crystal & case & functional & remark & result \\
\hline
reaction TiCpCl3* → TiCl3* + (Cp)* on Al-terminated Al3Ti(110) & - & rev-vdW-DF2 & this method missed its lab check; only an estimate, as no saddle converged & activation barrier from the adsorbed reactant 0.60 eV; energy of the transition state relative to the gas-phase reactant -0.33 eV \\
amorphous InGaZnO4 (cooled at 3 K/ps) & O atom (bonded to 2 Ga and 1 Zn; 3.21 Å from the defect) at interstitial H (charge -1; as H on metal; nearest metals Ga at 1.6 Å, Zn at 1.8 Å, Zn at 2.5 Å, Ga at 2.6 Å and Zn at 2.7 Å) & r2SCAN & not checked against measurements; a learned potential made the glass; usually not the lowest form at this charge; without the cell's charged background, about 0.2 eV higher per unit of positive charge; with the core hole its sign may differ & initial-state O 1s binding-energy shift (relative to its element's mean in the defect-free film) -0.33 eV; initial-state O 1s binding-energy shift (relative to the same atom without the defect) -0.15 eV \\